Computed values

We ran DD-PBE0 on HSE06 geometries on a substitutional Zn impurity at the Si site in beta-Si₃N₄ (charge 0, spin 1, about Cs symmetry, nucleus: N with 2 Si at 1.73 Å and 1 Zn at 1.99 Å, 3.05 Å from the atom with the most spin) and found that its isotropic ¹⁴N hyperfine coupling a is 11.4 MHz, its axial ¹⁴N hyperfine coupling b (A∥ = a + 2b) is 17.1 MHz, its quadrupole coupling eQVzz/h of ¹⁴N is 4.27 MHz and its net spin on the atom (in its Voronoi cell) is 0.709 electrons.
We ran DD-PBE0 on HSE06 geometries on a substitutional B impurity at the Si site in sinoite (Si₂N₂O) (charge 0, spin 1/2, about C1 symmetry, nucleus: N with 1 B at 1.70 Å and 2 Si at 1.79 to 1.81 Å, with the most spin) and found that its isotropic ¹⁴N hyperfine coupling a is 32.3 MHz, its axial ¹⁴N hyperfine coupling b (A∥ = a + 2b) is 39.5 MHz, its quadrupole coupling eQVzz/h of ¹⁴N is 4.23 MHz and its net spin on the atom (in its Voronoi cell) is 0.834 electrons.